Computed values

| formula | space group | theory | result |
|---|---|---|---|
| Mn2NiPd9 | P4/mmm, #123 | r2SCAN | computed energy band gap 0.00 eV |
| La4CuIn3 | P4/mmm, #123 | r2SCAN | magnetization M 0.03 Bohr magnetons per atom |
| AgAu2 | I41/amd, #141 | r2SCAN | Ag 4d PDOS at EF (states/eV/Ag atom) 0.050; Au 5d PDOS at EF (states/eV/Au atom) 0.080 |
| TiRh | Cmmm, #65 | r2SCAN | average Ti Bader charge 1.43 e; average Rh Bader charge -1.43 e |